DFT results

Cs₃BI₆ [P3], (101̄0) surface plane; r2SCAN (remark: perhaps lowered by a distortion); surface energy 0.05 J/m2
CsCl-type CsAu; r2SCANh; formation energy -0.36 eV/atom
GaHf₃N₅ [C2/m]; r2SCAN; formation energy -1.51 eV/atom
NaLi₅Ba₃Fe₃Al₃As₈P [Pmmn]; r2SCAN; largest atomic moment 2.84 μB; magnetisation 0.00 T; size of the spin polarisation at Fermi level 0.00 %; lead of parallel spins over the best other order -347.9 meV per magnetic atom
Pd3Sc2S6 [Im-3m]; r2SCAN with spin-orbit coupling; share of Rashba's pattern in the conduction edge's spins in r2SCAN 0.00 %; valley splitting of the valence edge in r2SCAN 0.000 meV
ScGaTe₂Se [P3̄]; r2SCAN+rVV10; magnetic moment 0.00 μB/atom
InNb₃O₆ [P6₃22]; r2SCAN; formation energy -2.39 eV/atom
DyZr₃N₂ [I4/mmm]; r2SCAN; density 7.57 g/cm³; energy above competing phases 103 meV/atom; states at Fermi level 0.44 per eV per atom